| compound | symmetry | experiment | functional | result |
|---|---|---|---|---|
| LuAlF6 | P42/n, #86 | - | r2SCAN | electronic contribution to the dielectric constant 1.96; lowest optical phonon frequency at Γ 53 1/cm; highest Γ-point phonon frequency including LO–TO splitting 713 1/cm |
| LiAuS2 | C2/m | - | r2SCAN | electronic contribution to the dielectric constant 10.02; lowest optical phonon frequency at Γ 60 1/cm; highest Γ-point phonon frequency including LO–TO splitting 411 1/cm |
| rubidium hexafluoronickelate(IV) (Rb2NiF6) | Fm-3m, #225 | - | r2SCAN | electronic contribution to the dielectric constant 2.24; lowest optical phonon frequency at Γ 86 1/cm; highest Γ-point phonon frequency including LO–TO splitting 675 1/cm; lowest IR-active phonon frequency 104 1/cm; birefringence Δn at zero frequency 0.00 |
| sodium nitrate (NaNO3) | P-62c, #190 | - | r2SCAN | electronic contribution to the dielectric constant 2.05; lowest optical phonon frequency at Γ -65 1/cm; highest Γ-point phonon frequency including LO–TO splitting 1492 1/cm |
| cotunnite (PbCl2) | Pnma | electronic permittivity 4.5 (square of refractive index) | r2SCAN | electronic contribution to the dielectric constant 4.72 |
| AgNbO3 | R3c | - | r2SCAN | electronic contribution to the dielectric constant 6.06; lowest optical phonon frequency at Γ 69 1/cm; highest Γ-point phonon frequency including LO–TO splitting 890 1/cm; mean polar phonon frequency 125 1/cm |
| gallium sesquisulfide (Ga2S3) | Imm2, #44 | Ga2S3 (γ, F-43m): electronic permittivity 5.8 (298 K, infrared reflectivity) | r2SCAN | electronic contribution to the dielectric constant 5.59 |
| YSbF6 | Pm | - | r2SCAN | electronic contribution to the dielectric constant 2.91; lowest optical phonon frequency at Γ 71 1/cm; highest Γ-point phonon frequency including LO–TO splitting 531 1/cm; mean polar phonon frequency 83 1/cm |
| δ-tantalum oxynitride | - | - | r2SCAN | electronic contribution to the dielectric constant 6.69; lowest optical phonon frequency at Γ 99 1/cm; highest Γ-point phonon frequency including LO–TO splitting 848 1/cm |
| RbK2ScV2O8 | P-3m1, #164 | - | r2SCAN | electronic contribution to the dielectric constant 3.36; lowest optical phonon frequency at Γ 59 1/cm; highest Γ-point phonon frequency including LO–TO splitting 996 1/cm |
| tetragonal BaCu2S2 | - | - | r2SCAN | electronic contribution to the dielectric constant 8.36; lowest optical phonon frequency at Γ 73 1/cm; highest Γ-point phonon frequency including LO–TO splitting 296 1/cm; mean polar phonon frequency 120 1/cm |
| Pb(N3)Cl | P21/m, #11 | - | r2SCAN | electronic contribution to the dielectric constant 4.96 |
| Li2ThN2 | P-3m1, #164 | - | r2SCAN | electronic contribution to the dielectric constant 6.21; lowest optical phonon frequency at Γ 217 1/cm; highest Γ-point phonon frequency including LO–TO splitting 669 1/cm; mean polar phonon frequency 270 1/cm |
| LiBeN | P21/c, #14 | - | r2SCAN | electronic contribution to the dielectric constant 4.15; lowest optical phonon frequency 236 1/cm; highest Γ-point phonon frequency including LO–TO splitting 1019 1/cm; 1/ε∞ − 1/ε_0 0.128 |
| Na3TiOF5 | P21, #4 | - | r2SCAN | electronic contribution to the dielectric constant 2.19; lowest optical phonon frequency 58 1/cm; highest Γ-point phonon frequency including LO–TO splitting 944 1/cm; 1/ε∞ − 1/ε_0 0.340 |
| Na3Sm2(BO3)3 | Ama2, #40 | - | r2SCAN | electronic contribution to the dielectric constant 3.00; lowest optical phonon frequency at Γ 62 1/cm; highest Γ-point phonon frequency including LO–TO splitting 1399 1/cm; mean polar phonon frequency 111 1/cm |
| elpasolite cesium sodium bismuth chloride | - | - | r2SCAN | electronic contribution to the dielectric constant 2.91; lowest optical phonon frequency at Γ -18 1/cm; highest Γ-point phonon frequency including LO–TO splitting 278 1/cm |
| KBi(IO3)4 | Pnc2, #30 | - | r2SCAN | electronic contribution to the dielectric constant 4.42 |
| KCa4(BO3)3 | Ama2 | - | PBEsol | electronic contribution to the dielectric constant 3.23; lowest optical phonon frequency at Γ 39 1/cm; highest Γ-point phonon frequency including LO–TO splitting 1355 1/cm |
| sodium tetrachloroberyllate (Na2BeCl4) | Pmn21, #31 | - | r2SCAN | electronic contribution to the dielectric constant 2.18; lowest optical phonon frequency at Γ 23 1/cm; highest Γ-point phonon frequency including LO–TO splitting 584 1/cm |
| Ac2O2(CN2) | P-3m1 | - | r2SCAN | electronic contribution to the dielectric constant 3.71 |
| scandium tantalate (ScTaO4) | I41md, #109 | - | PBEsol | electronic contribution to the dielectric constant 5.27; lowest optical phonon frequency at Γ 92 1/cm; highest Γ-point phonon frequency including LO–TO splitting 831 1/cm; mean polar phonon frequency 196 1/cm |
| Li2MgSe2 | P-3m1, #164 | - | r2SCAN | electronic contribution to the dielectric constant 4.82 |
| chalcopyrite zinc tin arsenide | I-42d, #122 | electronic permittivity 13 (in the basal plane) | r2SCAN | electronic contribution to the dielectric constant 13.62 |
| LiGeBr3 | R-3, #148 | - | r2SCAN | electronic contribution to the dielectric constant 4.54 |
| RbHgScSe3 | Cmcm, #63 | - | r2SCAN | electronic contribution to the dielectric constant 6.44 |
| Rb5Na7Lu4F24 | P1, #1 | - | r2SCAN | electronic contribution to the dielectric constant 2.02; lowest optical phonon frequency at Γ 31 1/cm; highest Γ-point phonon frequency including LO–TO splitting 524 1/cm |
| Pb2TeSe | R-3m, #166 | - | HSE06+D3 | electronic contribution to the dielectric constant 20.61; lowest optical phonon frequency at Γ 52 1/cm; highest Γ-point phonon frequency including LO–TO splitting 146 1/cm |
| Cs2In2(Te4O10)(TeO3)2 | P-1, #2 | - | HSE06 | electronic contribution to the dielectric constant 3.26; lowest optical phonon frequency at Γ 25 1/cm; highest Γ-point phonon frequency including LO–TO splitting 820 1/cm |
| BaWO2F4 | Cm, #8 | - | r2SCAN | electronic contribution to the dielectric constant 2.72; lowest optical phonon frequency at Γ -31 1/cm; highest Γ-point phonon frequency including LO–TO splitting 993 1/cm |
| K3ReO2(CN)4 | P-1, #2 | - | r2SCAN | electronic contribution to the dielectric constant 2.55 |
| Sr2LaN2Cl | P-3m1, #164 | - | r2SCAN | electronic contribution to the dielectric constant 5.47; lowest optical phonon frequency at Γ -41 1/cm; highest Γ-point phonon frequency including LO–TO splitting 469 1/cm |